* tetragonal Ni₂PdCo [I4̄m2]: r²SCAN average DOS within approximately ±0.4 eV of the Fermi level 1.073 states/eV per atom, spin polarisation near the Fermi level -73.84 %, largest local magnetic moment (spin contribution) 2.084 μ_B
* tetragonal Au₄Mn₃ [I4/mmm], titanium dopant on a manganese site (14-fold site), 1 of 15 replaced: PET-OMat-S (machine-learned potential) (remark: not the ground state) ΔE_sub -0.99 eV
* tetragonal Cu₈Si [I4/mmm], (100) surface plane, 15.0 Å thin film: r²SCAN+D3(BJ)-ATM average DOS within approximately ±0.2 eV of the Fermi level 0.288 states/eV per atom
* trigonal ZnHg₅S₃Se₃ [P3m1], phosphorus dopant on a selenium site (site 1 of 3), 1 of 9 replaced: MACE-MPA-0+D3(BJ) (machine-learned potential) ΔE_sub 0.94 eV